DFT results

Calculations on monoclinic MgZn2Si2GeP6 [Cm] with r²SCAN yield a density of 3.227 g/cm³, a mean distance to the nearest neighbour of 2.268 Å, a lattice constant a of 6.632 Å, a lattice constant b of 11.47 Å, a lattice constant c of 6.356 Å and a β of the conventional cell of 90.11 °.